Simulation summary

Calculations on gaseous VCl4 (name: vanadium tetrachloride) with binary-encounter-Bethe (BEB) theory on Hartree-Fock orbitals with an ωB97M-V threshold (remark: not checked against measurements; its ionization threshold is unsure) yield an electron-impact total ionization cross section (TICS) at 10 eV of 0.0160 Å², an electron-impact total ionization cross section (TICS) at 12 eV of 0.138 Å², an electron-impact total ionization cross section (TICS) at 15 eV of 1.04 Å², an electron-impact total ionization cross section (TICS) at 20 eV of 4.64 Å² and an electron-impact total ionization cross section (TICS) at 30 eV of 9.42 Å².
Calculations on gaseous V(OH)4 (name: tetrahydroxovanadium) with binary-encounter-Bethe (BEB) theory on G0W0 levels//ωB97X-D3(BJ) (remark: not checked against measurements) yield an electron-impact total ionization cross section (TICS) at 10 eV of 0.0305 Å², an electron-impact total ionization cross section (TICS) at 12 eV of 0.133 Å², an electron-impact total ionization cross section (TICS) at 15 eV of 1.22 Å², an electron-impact total ionization cross section (TICS) at 20 eV of 3.57 Å², an electron-impact total ionization cross section (TICS) at 30 eV of 7.08 Å² and an electron-impact total ionization cross section (TICS) at 50 eV of 10.5 Å².
With binary-encounter-Bethe (BEB) theory on G0W0 levels//ωB97X-D3(BJ), we obtain for gaseous Ru(CO)4(PF3) (name: tetracarbonyl(trifluorophosphine)ruthenium) (remark: not checked against measurements) an electron-impact total ionization cross section (TICS) at 10 eV of 0.368 Å², an electron-impact total ionization cross section (TICS) at 12 eV of 1.12 Å², an electron-impact total ionization cross section (TICS) at 15 eV of 2.33 Å², an electron-impact total ionization cross section (TICS) at 20 eV of 5.85 Å², an electron-impact total ionization cross section (TICS) at 30 eV of 13.0 Å² and an electron-impact total ionization cross section (TICS) at 50 eV of 19.9 Å².
With binary-encounter-Bethe (BEB) theory on G0W0 levels//ωB97X-D3(BJ), we obtain for gaseous GeH(OH)2 (name: hydridodihydroxogermanium) (remark: not checked against measurements) an electron-impact total ionization cross section (TICS) at 10 eV of 0.116 Å², an electron-impact total ionization cross section (TICS) at 12 eV of 0.313 Å², an electron-impact total ionization cross section (TICS) at 15 eV of 1.09 Å², an electron-impact total ionization cross section (TICS) at 20 eV of 2.72 Å², an electron-impact total ionization cross section (TICS) at 30 eV of 5.13 Å² and an electron-impact total ionization cross section (TICS) at 50 eV of 7.21 Å².
Calculations on gaseous Zr(vinyl)(OMe)3 (name: trimethoxo(vinyl)zirconium) with binary-encounter-Bethe (BEB) theory on G0W0 levels//ωB97X-D3(BJ) (remark: not checked against measurements) yield an electron-impact total ionization cross section (TICS) at 10 eV of 0.186 Å², an electron-impact total ionization cross section (TICS) at 12 eV of 1.43 Å², an electron-impact total ionization cross section (TICS) at 15 eV of 3.89 Å², an electron-impact total ionization cross section (TICS) at 20 eV of 9.28 Å², an electron-impact total ionization cross section (TICS) at 30 eV of 16.9 Å² and an electron-impact total ionization cross section (TICS) at 50 eV of 23.5 Å².
Calculations on gaseous GeH(GeH3) (name: (germyl)hydridogermanium) with binary-encounter-Bethe (BEB) theory on G0W0 levels//ωB97X-D3(BJ) (remark: not checked against measurements) yield an electron-impact total ionization cross section (TICS) at 10 eV of 0.361 Å², an electron-impact total ionization cross section (TICS) at 12 eV of 1.18 Å², an electron-impact total ionization cross section (TICS) at 15 eV of 3.08 Å², an electron-impact total ionization cross section (TICS) at 20 eV of 5.68 Å², an electron-impact total ionization cross section (TICS) at 30 eV of 8.64 Å² and an electron-impact total ionization cross section (TICS) at 50 eV of 9.98 Å².
With binary-encounter-Bethe (BEB) theory on G0W0 levels//ωB97X-D3(BJ), we obtain for gaseous TaF2Cl2 (name: dichlorodifluorotantalum) (remark: not checked against measurements) an electron-impact total ionization cross section (TICS) at 10 eV of 0.162 Å², an electron-impact total ionization cross section (TICS) at 12 eV of 0.332 Å², an electron-impact total ionization cross section (TICS) at 15 eV of 1.41 Å², an electron-impact total ionization cross section (TICS) at 20 eV of 4.30 Å², an electron-impact total ionization cross section (TICS) at 30 eV of 8.46 Å² and an electron-impact total ionization cross section (TICS) at 50 eV of 12.0 Å².
Calculations on gaseous GaMe2(NHtBu) (name: (tert-butylamido)dimethylgallium) with binary-encounter-Bethe (BEB) theory on G0W0 levels//ωB97X-D3(BJ) (remark: not checked against measurements) yield an electron-impact total ionization cross section (TICS) at 10 eV of 0.254 Å², an electron-impact total ionization cross section (TICS) at 12 eV of 0.961 Å², an electron-impact total ionization cross section (TICS) at 15 eV of 3.33 Å², an electron-impact total ionization cross section (TICS) at 20 eV of 8.87 Å², an electron-impact total ionization cross section (TICS) at 30 eV of 16.6 Å² and an electron-impact total ionization cross section (TICS) at 50 eV of 22.8 Å².